Simulation summary

Crystal & Symmetry & Method & Unscreened plasma energy of free electrons [eV] & Least unscreened plasma energy over polarisations [eV] & Lowest plasmon [eV] & Plasmonic quality −ε1/ε2 at 633 nm & Sunlight absorbed by an opaque piece [%] & Daylight through a 10 nm film [%] \\
\hline
Ga6 In1 Sn2 & C2/m, no. 12 & r²SCAN & 5.43 & 4.71 & 13.04 & 0.83 & 21 & 10 \\